Simulation summary

compound	symmetry	case	functional	remark	result
monoclinic Pt$_2$GaSi	P2$_1$/m	neutral gallium-on-silicon antisite defect, 32-site supercell	DFT (PBEsol)	-	N(E) within ~0.4 eV of E$_F$ 0.244 states/eV per atom
tetragonal NiAl$_8$	I4/mmm	neutral nickel-on-aluminum antisite defect (next to 11 Al and 1 Ni), 27-site supercell	DFT (PBEsol)	-	N(E) within ~0.4 eV of E$_F$ 0.441 states/eV per atom
monoclinic Sn$_2$Cr$_3$Se$_8$	C2/m	-	r²SCAN+rVV10	-	N(E) within ~0.4 eV of E$_F$ 0.237 states/eV per atom; spin polarization near E$_F$ 23.64 %; maximum local spin moment 3.380 μ_B
RbNaHgF6	P312	neutral F interstitial, 27-atom cell	r²SCAN+D4	doubtful: the average over energy may be far from the value at the Fermi level itself, and can even change the other way	N(E) within ~0.4 eV of E$_F$ 0.465 states/eV per atom
L12 Fe$_3$Pt	-	palladium at the platinum position, 1/8 substitution	r2SCAN meta-GGA	-	N(E) within ~0.4 eV of E$_F$ 0.851 states/eV per atom; spin polarization near E$_F$ -75.33 %; total spin magnetic moment of the cell 74.6 μ_B; maximum local spin moment 3.093 μ_B
Ca4PdAg	P4/mcc	Pt substituting for Pd, 1 in 4	MS1	-	N(E) within ~0.4 eV of E$_F$ 0.627 states/eV per atom
hexagonal SrPt$_3$Si$_2$	P6$_3$/mmc	neutral oxygen at an interstitial site, 36-site supercell	DFT (PBEsol)	doubtful	N(E) within ~0.4 eV of E$_F$ 0.416 states/eV per atom
trigonal Mg$_3$Y$_3$Ir$_2$Zn	P31m	lanthanum at the yttrium position, 1/9 substitution	HSE06 hybrid DFT	-	N(E) within ~0.4 eV of E$_F$ 0.532 states/eV per atom
L10 CoPt	P4/mmm	cadmium at the cobalt position, 1/16 substitution	DFT (PBEsol)	-	N(E) within ~0.4 eV of E$_F$ 1.120 states/eV per atom; spin polarization near E$_F$ -56.80 %; total spin magnetic moment of the cell 33.68 μ_B; maximum local spin moment 1.917 μ_B
cubic Mo$_3$Ru	Pm$\bar{3}$n	cobalt at the ruthenium position, with 12.5% cobalt	r2SCAN meta-GGA	-	N(E) within ~0.4 eV of E$_F$ 1.006 states/eV per atom; spin polarization near E$_F$ -0.86 %; total spin magnetic moment of the cell 3.202 μ_B; maximum local spin moment 1.820 μ_B
Zr4Pd2BiSb5	I-42m	-	DFT (PBEsol)	-	N(E) within ~0.4 eV of E$_F$ 0.566 states/eV per atom
tetragonal Ti$_3$Te$_2$	I4/mmm	neutral tellurium-on-titanium antisite defect (9-fold site), 45-site supercell	r²SCAN+D3(BJ)	-	N(E) within ~0.4 eV of E$_F$ 0.703 states/eV per atom